Computed values

With r²SCAN+rVV10, we obtain for a neutral indium vacancy (12-fold site) in In₅NiY₃ [P31m, No. 157] (vs. pure elements, 27 atoms/cell) a defect formation energy of 2.03 eV.
With GGA-PBEsol, we obtain for a neutral tin vacancy (9-fold site) in Sn₃PdSr [I4mm, No. 107] (vs. pure elements, 25 atoms/cell) a defect formation energy of 1.39 eV.